DFT results

| Crystal | Space group | Case | Functional | Remark | Result |
|---|---|---|---|---|---|
| Al2O3 on the Ga-terminated (001) face of GaAs | - | As atom (bonded to 4 Ga at 2.45 to 2.46 Å; 7.6 Å into the GaAs from the interface) in a stack | PBEsol ΔSCF on HSE06 geometries | atoms' shifts narrowly missed their lab check; one small model of the interface | core-level shift (CLS) of As 3d from its mean binding energy at interior sites of the GaAs 0.00 eV; As 3d BE shift due to initial-state effects, relative to the average BE inside the GaAs 0.00 eV; screening contribution to the As 3d binding energy shift relative to the average in the GaAs interior 0.00 eV |
| Ga-Zn-O in the amorphous phase (Ga:Zn at. ratio 5:1) | - | O atom (bonded to 3 Ga; 2.76 Å from the defect) at an O vacancy (charge 0; the missing O was bonded to 3 Ga; nearest metals Ga at 1.5 Å, Ga at 1.6 Å, Ga at 2.2 Å, Ga at 3.4 Å and Ga at 3.7 Å) | LAK on r2SCAN geometries | such values missed their lab check; a learned potential made the glass | ¹⁷O quadrupolar coupling constant C_Q 5.28 MHz |
| monoclinic ZrO2 | P21/c | Ir on Zr's site | r2SCAN with HSE06 band edges | spin-orbit coupling matters here, and is left out; less sure for a partly filled d or f shell; the host's gap may be too narrow | E(+2/+1) - E_VBM 1.25 eV; E_CBM - E(+2/+1) 3.95 eV; E(+1/0) - E_VBM 1.83 eV; E_CBM - E(+1/0) 3.38 eV; E(0/-1) - E_VBM 2.65 eV; E_CBM - E(0/-1) 2.56 eV |
| a-InGaZnO4 model prepared by cooling at 270 K/ps | - | O atom (neighbours Ga at 1.83 Å (which has 4 O), Zn at 1.96 Å (4 O), In at 2.13 Å (6 O)), pristine, quenched model 1, 1 eV broadening, energies calibrated against the measured ZnO peak | LAK with a full core hole on r2SCAN geometries | not checked against measurements; a learned potential made the glass | peak absorption cross section at the oxygen K edge (1st peak out of 2) 1.17 Mb; maximum cross-section σ_max of O K-edge absorption peak 2 of 2 0.75 Mb |
| Nb4N3 | I4/mmm | Ru(N) center, energetically preferred site among the inequivalent ones | PBEsol on r2SCAN geometries | not checked against measurements | heat of solution of ruthenium (references: bulk Ru, N2) 7.48 eV |
| isolated system of one neutral phosphorus atom and one neutral copper atom | - | state: lowest found, ratio: interaction energy / unscreened nuclear repulsion energy | scalar-relativistic r2SCAN | not checked against measurements | Coulomb screening factor for atoms 1.8 Å apart -0.000523; Coulomb screening factor for atoms 2 Å apart -0.000810 |
| Ni(EtCp)2 adsorbed on Ni-terminated δ-Ni2Si(100) (axes b < a < c) | - | - | r2SCAN+rVV10//rev-vdW-DF2 | the same calculation in rev-vdW-DF2 missed its lab check | surface binding energy of the adsorbate, E_b (negative if bound) -2.01 eV; formation energy relative to Ni(s), CH4(g) and H2(g) 14.61 eV |
| a-In-Ga-Zn-O (In:Ga:Zn = 1:1:4) containing an F_i defect | - | at a site where it rests at charge -1 as a fluoride ion, with F bonded to Zn at 2.04 Å, Zn at 2.26 Å, Zn at 2.43 Å, In at 2.50 Å, Fermi level at the conduction band minimum, against ½F2 | r²SCAN | a learned potential made the glass; not checked against measurements; one site in one model | formation energy in charge state -1 -3.36 eV |